DD-r2SCAN run on c-In2O3, defect pair of interstitial F and a Zn-for-In substitution, global-minimum configuration found for each charge state (remark: the pair may not be bound; not checked against measurements) finished: relaxation volume in charge state -2 with the Fermi level at the valence band maximum = 3.8 Å^3, V_rel (q = -2, E_F = CBM) = -7.6 Å^3, min. slope of formation energy vs. (001) biaxial tensile strain across orientational variants of the defect, q = -2, E_F = VBM = -50 meV/%, largest (most positive) strain derivative of the formation energy among defect orientations, (001) biaxial tension, charge state -2, Fermi level at the valence band maximum = -37 meV/%, strain derivative of the defect formation energy for uniaxial stress along [110] (tensile strain positive), charge state -2, E_F at the VBM, minimum over defect orientations = -40 meV/%, maximum strain derivative of the defect formation energy over orientations, uniaxial tension along [110], charge state -2, Fermi level at the VBM = 14 meV/%
RPBE//r2SCAN+rVV10 run on OH-terminated β-Ga2O3(010) with 5.8 terminal OH/nm² plus 5.8 bridging OH/nm², reaction O-H* + O-Ga(OH)2* → (O)2Ga(OH)* + H2O (condensation; following O-H* + GaMe3 → O-GaMe2* + CH4 and then O-GaMe2* + H2O → O-GaMe(OH)* + CH4 and then O-GaMe(OH)* + H2O → O-Ga(OH)2* + CH4; the grafted Ga is bonded to one O and one OH of the surface), periodic surface cell, 1.37 nm² (remark: not checked against measurements; may be largely strain) finished: reaction energy to the separated products = 1.10 eV, energy change of reaction up to the adsorbed products = 0.42 eV, desorption energy E_des (gaseous product) = 0.67 eV
DFT-r2SCAN run on non-crystalline In-Zn oxide of metal composition In:Zn = 1:5, O atom (bonded to 4 Zn; 2.59 Å from the defect) at an O vacancy holding two H (charge 0; as two H on metals; the missing O was bonded to 4 Zn; nearest metals Zn at 1.7 Å, Zn at 2.0 Å, Zn at 2.1 Å, Zn at 2.6 Å and In at 3.1 Å) (remark: not checked against measurements; a learned potential made the glass; with the core hole its sign may differ) finished: initial-state chemical shift of the O 1s binding energy from its mean in the defect-free film = 0.38 eV, change in the atom's initial-state O 1s binding energy on introducing the defect = 0.05 eV
RPBE on r2SCAN geometries run on NbC (Fm-3m), Rh migration by the vacancy mechanism, on Nb's site, paired with a vacancy of Nb (remark: the same calculation in r2SCAN missed its lab check; the ideal crystal is unstable in this method) finished: E_a for diffusion at constant c_v = 3.93 eV
RPBE run on Zn on the Si site at the (131) twin boundary in C54 TiSi2, one impurity atom per 0.73 nm², a being the shortest cell edge and c the longest (remark: not checked against measurements) finished: free-surface minus interface segregation energy per solute atom (Rice-Wang, negative = embrittling), with the most stable site on either fracture surface = -0.46 eV
PW6B95-D3(BJ)//ωB97X-D3(BJ) run on gas-phase reaction CoCp2 + SiCl(OSiH3)3 → CoCpCl + Si(OSiH3)3(cyclo[CHCHCHCHCH]), second reactant: a molecular model of a chloride; surface modeled: silica (remark: not checked against measurements) finished: ΔH_act at 298 K (quartet PES, separated reactants as zero) = 121.5 kJ/mol
rev-vdW-DF2 run on hexafluorobutadiene adsorbed on W(110), with half a layer of O in threefold hollows (2×1), 0.88 intact molecules per nm² (remark: not checked against measurements) finished: adsorption energy, defined as E(adsorbate/surface) − E(surface) − E(free adsorbate) = -0.53 eV
TASK run on N dangling bond (backed by two Si) with added H near the interface of SiO2 on Si3N4 (model 2), at a depth of 1.6 Å in amorphous Si3N4 from interface 2 (remark: one site in one model; shallow levels aren't counted; a lower structure may be missing) finished: q for E_VBM ≤ E_F ≤ E_CBM in a-Si3N4 = 0.00 e
binary-encounter-Bethe (BEB) theory on G0W0 levels//ωB97X-D3(BJ) run on gaseous CF2Cl, name: chlorodifluoromethyl radical (remark: not checked against measurements) finished: total electron-impact ionization cross section Q_ion(12 eV) = 0.0759 Å², total electron-impact ionization cross section Q_ion(15 eV) = 0.442 Å², total electron-impact ionization cross section Q_ion(20 eV) = 1.54 Å², total electron-impact ionization cross section Q_ion(30 eV) = 3.73 Å², total electron-impact ionization cross section Q_ion(50 eV) = 5.98 Å², total electron-impact ionization cross section Q_ion(70 eV) = 6.76 Å²
r2SCAN molecular dynamics run on amorphous HfO2 with 6.7 OH per nm², then modified (added HF: 1.7 per nm²), recoil ejection of HfF(OH) from the surface, 10.69 eV recoil of HfF(OH) as a whole along the outward surface normal, 4 Hf-O bonds to the surface, Hf 2.06 Å below the highest atom, 1.19 nm² cell, 0 K, single trajectory, departing fragment = kicked atoms plus any ligands still attached, minus any atoms that broke away (remark: may be off, as the trajectory didn't conserve energy well; a learned potential made the glass) finished: E_⊥ of the departing fragment at 17.8 fs = 8.69 eV, E_⊥ of the departing fragment at 37.3 fs = 5.38 eV, E_⊥ of the departing fragment at 64.3 fs = 2.23 eV, E_⊥ of the departing fragment at 106.3 fs = 1.36 eV, E_⊥ of the departing fragment at 155.8 fs = 0.97 eV, E_⊥ of the departing fragment at 210.41 fs = 0.97 eV
ωB97M-V//ωB97X-D3(BJ) run on gas-phase WH(O)2Cl···BH3 adduct formed prior to ligand exchange to WH2(O)2 and BH2Cl, calculated as a singlet (remark: not checked against measurements) finished: enthalpy relative to the separated reactants at 298 K = -124.7 kJ/mol
r2SCAN+rVV10 run on HfO2, tetragonal, S.G. P42/nmc, cation sites 9.38% Al and 9.38% P, fully relaxed, single Hf26Al3P3O64 SQS (remark: not checked against measurements; the tetragonal cell is distorted, and is tetragonal only on average) finished: shortest lattice parameter of the pseudocubic cell = 5.014 Å, median of the three pseudocubic lattice parameters = 5.042 Å, maximum pseudocubic lattice parameter = 5.142 Å
r2SCAN-D4//ωB97X-D3(BJ) run on the gas-phase dissociative ionization e⁻ + CoCp(NMe3) → Co(NMe3) + Cp⁺ + 2 e⁻ (remark: not checked against measurements) finished: 0 K thermochemical threshold energy = 11.74 eV
HSE06-D3(BJ)//r2SCAN+rVV10 with a ωB97M-V cluster correction run on (101) surface of α-cristobalite SiO2 with 4.9 Q³ silanols per nm², reaction O-SiH2(NHtBu)* + OH → O-SiH(NHtBu)* + H2O (hydrogen abstraction by a radical; following O-H* + SiH2(NHtBu)2 → O-SiH2(NHtBu)* + tBuNH2; the grafted Si is bonded to one O of the surface), slab area 1.63 nm² per cell (remark: not checked against measurements) finished: overall reaction energy ΔE (isolated reactants → isolated products) = -1.14 eV, energy change on going from infinitely separated reactants to surface-bound products, before any desorb = -1.25 eV, desorption energy of the gaseous byproduct = 0.10 eV
ωB97X-D3(BJ) run on the gas-phase abstraction Zn(C2H5)2 + O → Zn(CH3CH)(C2H5) + OH finished: ΔS_act at 298 K and 1 bar (triplet PES, separated reactants as reference) = -107.6 J/(mol K), ZPE term in the triplet-channel enthalpy barrier referenced to infinitely separated reactants = -16.3 kJ/mol
r2SCAN+rVV10 run on initially unpassivated, dimerized germanium (100) in the buckled p(2×2) structure, after adsorbing 7.8 chlorine atoms per nm², 1.28 nm^2 surface supercell (remark: a rebuilt layer, which a real surface needn't reach; from a provisional projection) finished: mean ICOHP of the intact Ge–Ge back bonds before modification, for surface Ge bonded to 1 Cl of the added atoms = -4.90 eV, back-bond strength as mean ICOHP after modification, intact Ge–Ge bonds of surface Ge bonded to 1 added Cl = -4.95 eV
DFT-HSE06 run on 4H-SiC (P63mc), Si on C's site next to interstitial O, 4H polytype, charge -1, spin 1/2, on the hexagonal site of C, about Cs symmetry, nucleus: C with 4 Si at 1.88 to 1.89 Å, 3.22 Å from the atom with the most spin (remark: this charge is never the stable one) finished: ¹³C Fermi contact term a = 30.7 MHz, b(¹³C) (where A∥ = a + 2b) = 4.19 MHz, site spin magnetisation (Voronoi-cell integration) = 0.047 electrons, s-orbital spin population in the atom's PAW sphere = 0.005 electrons, atomic p spin population ρ_p (PAW sphere) = 0.021 electrons
harmonic transition-state theory on RPBE//rev-vdW-DF2 run on the reaction SiH2I2* → SiH2I* + I* on Si-terminated tetragonal WSi2(112) precovered with 5.6 I per nm², 1.24 nm² cell (remark: the surface itself rearranges; the layer has a lower arrangement that the search missed; the layer rearranges into a higher form than its reference, and a lower one may exist; may include a further rebuilding of the surface; the reactant is unbound in this method, so this means little) finished: base-10 logarithm of the forward reaction rate constant in s⁻¹ at 200 °C = -19.4, base-10 logarithm of the forward reaction rate constant in s⁻¹ at 300 °C = -13.8, base-10 logarithm of the forward reaction rate constant in s⁻¹ at 400 °C = -9.9
PBEsol on HSE06 geometries run on wurtzite ZnO (#186), S-for-O substitution, charge +1, spin 1/2, about C1 symmetry, nucleus: O with 4 Zn at 1.94 to 2.00 Å, 3.27 Å from the atom with the most spin, mean of 2 alike (remark: this charge is never the stable one; not fully relaxed; probably depends on the cell's size; sensitive to the k-mesh) finished: a_iso(¹⁷O) = -2.26 MHz, ¹⁷O anisotropic hfi parameter (A∥ − a)/2 = -5.85 MHz, ¹⁷O quadrupole coupling constant = 0.28 MHz, site spin magnetisation (Voronoi-cell integration) = 0.037 electrons
DFT-PBEsol run on Au_3 on single-layer MoTe2, adsorbed without reacting with the surface (remark: the same calculation in r2SCAN+rVV10 missed its lab check; the flat form may be barely stable, or a saddle) finished: heaped or upright minus flat-lying energy difference = -0.69 eV
rev-vdW-DF2 run on CHOH adsorbed on Mo/Si-terminated tetragonal MoSi2(110) finished: shortest adsorbate-to-substrate C–Si bond distance = 1.96 Å, shortest adsorbate-to-substrate C–Mo bond distance = 2.68 Å, shortest adsorbate-to-substrate O–Mo bond distance = 2.27 Å, carbon–hydrogen bond length in the adsorbate = 1.10 Å, carbon–oxygen bond length in the adsorbate = 1.50 Å, oxygen–hydrogen bond length in the adsorbate = 0.98 Å
DFT-r2SCAN run on diamond cubic Si (#227), defect pair of substitutional Pt and substitutional B, global-minimum configuration found for each charge state finished: (+/0) donor level above the valence band = 0.17 eV, shift per unit pressure of the (+1/0) defect level measured from the valence band edge, E_T − E_V = -8 meV/GPa, shift per unit pressure of the (+1/0) trap depth measured from the conduction band edge, E_C − E_T = -10 meV/GPa
DFT-r2SCAN run on Al3Ni2 (#164), N at a vacancy of Ni near Ni on Al's site, one Al(2d) atom replaced (remark: another form has nearly the same energy) finished: defect relaxation volume (180-site supercell) = -3.5 Å^3, minimum interatomic distance between the defect atom and Ni = 1.81 Å, Bader net charge of the nitrogen atom forming the defect = -2.04 e
optB86b-vdW on r2SCAN geometries run on Ta2AlC (P63/mmc), Y on Al's site (remark: not checked against measurements) finished: dissolution energy of Y with elemental bulk Y and Al as reference states = 1.80 eV